DFT results

Calculations on B-site Al (AlB) (site 3 of 3) in ω-tungsten diboride (doped with 3.12% aluminum) with r²SCAN yield a lattice parameter a of 3.045 Å, a cell length c of 14.04 Å, a mean dopant–neighbour distance over the 3 closest atoms of 1.917 Å and a lattice volume change on a per-atom basis of 2.583 %. With LDA, we obtain for As substituting for Sb in rhombohedral Sb [R-3m] (6.25% As) a lattice parameter a of 4.279 Å, a cell length c of 10.91 Å, a mean dopant–neighbour distance over the 6 closest atoms of 3.017 Å and a lattice volume change on a per-atom basis of -1.847 %. Calculations on MnFeSSe [R3m] with PBEsol yield a lattice parameter a of 3.482 Å, a cell length c of 16.42 Å, a ρ of 6.407 g/cm^3, an average nearest-neighbour interatomic distance of 2.337 Å and a minimum nearest-neighbour distance of 2.179 Å. With PBEsol, we obtain for a (11-20) film of HfSe (about 9 Å thick) a lattice parameter a of 3.592 Å, a b-axis length of 6.013 Å, an average nearest-neighbour interatomic distance of 2.653 Å and a distance between the outermost atomic planes of 7.441 Å. With PBEsol, we obtain for Sb-site Ti (TiSb) (3-fold site) in a sheet of antimony trisulfide (substituted fraction x = 1/12) a lattice parameter a of 3.779 Å, a b-axis length of 13.79 Å, a distance between the outermost atomic planes of 6.652 Å, a mean dopant–neighbour distance over the 3 closest atoms of 2.299 Å and a change in the in-plane area per atom of -0.556 %. Calculations on ordered GaTe₀.₂₅Se₀.₇₅ [P3m1] with PBE+D3(BJ) yield a lattice parameter a of 3.856 Å, a cell length c of 16.04 Å, a ρ of 5.174 g/cm^3, an average nearest-neighbour interatomic distance of 2.486 Å and a mean bond length at the Se site for 3-fold coordination of 2.500 Å. Calculations on MnFe2Ni3 [Pmmm] with PBEsol yield a lattice parameter a of 2.456 Å, a b-axis length of 3.542 Å, a cell length c of 7.391 Å, a ρ of 8.848 g/cm^3, an average nearest-neighbour interatomic distance of 2.451 Å and a minimum nearest-neighbour distance of 2.440 Å. With PBEsol, we obtain for Zr-site vanadium in rock-salt zirconium nitride [Fm3̄m] (substituted fraction x = 1/16) a lattice parameter a of 4.533 Å, a mean dopant–neighbour distance over the 6 closest atoms of 2.225 Å and a lattice volume change on a per-atom basis of -1.412 %. Calculations on TaSiC2 [P3m1] with PBEsol yield a lattice parameter a of 3.215 Å and a cell length c of 16.32 Å. With PBEsol, we obtain for P substituting for S in AgCuS [Pnma] (25% P) a lattice parameter a of 8.101 Å, a b-axis length of 3.773 Å, a cell length c of 6.830 Å, a mean dopant–neighbour distance over the 5 closest atoms of 2.322 Å and a lattice volume change on a per-atom basis of 2.393 %. Calculations on P substituting for N (site 1 of 2) in Hf4CN3 [R-3m] (1 in 12) with r²SCAN yield a lattice parameter a of 3.246 Å, a cell length c of 31.87 Å, a mean dopant–neighbour distance over the 6 closest atoms of 2.440 Å and a lattice volume change on a per-atom basis of 3.303 %. With PBEsol, we obtain for Ga-site Si (SiGa) (site 1 of 2) in AlGa₂In₃P₆ [P3m1] (substituted fraction x = 1/6) a lattice parameter a of 4.003 Å, a cell length c of 19.61 Å, a mean dopant–neighbour distance over the 4 closest atoms of 2.315 Å and a lattice volume change on a per-atom basis of -0.252 %.